A neutral interstitial copper atom in MgZn₄S₃Te₂ in Cm (supercell of 30 atoms) was studied in HSE06 (remark: doubtful), where its M_tot per cell equals 0.500 μ_B and its largest local spin magnetic moment μ_spin equals 0.048 μ_B.

Within r2SCAN, the (11-20) surface of SrLaTeSe in R3m (8.8 Å film) is found to have a mean density of states in a window of roughly ±0.2 eV centred on EF of 0.556 states/eV per atom.